Simulation summary

* Na2CO3 (space group C2/m), B substituting for C, 25% B: revTPSS M_tot per cell 1.008 μ_B, largest on-site spin moment 0.252 μ_B